Task: estimate the DFT-r2SCAN result for Ga2AuPd6 (space group Fmmm, orthorhombic).
Answer: states at the Fermi level 0.35 per eV per atom

Q: What does DFT-r2SCAN give for TiIr4Zn3 (space group I4/mmm)?
A: The permittivity at 633 nm (ε1) is 7.8 and the permittivity at 633 nm (ε2) is 22.

Task: estimate the DFT-r2SCAN result for RhRu3Y4 (space group P4/mmm, tetragonal).
Answer: reflectance (450 nm) 35 %, reflectance (550 nm) 43 %, reflectance (633 nm) 48 % and reflectance (650 nm) 49 %

Q: What does DFT-r2SCAN give for Ba3Mg8Zn3 (space group Immm)?
A: The nearest neighbours (Mg–Zn) is 2.79 Å, the nearest neighbours (Ba–Zn) is 3.53 Å and the nearest neighbours (Ba–Mg) is 3.59 Å.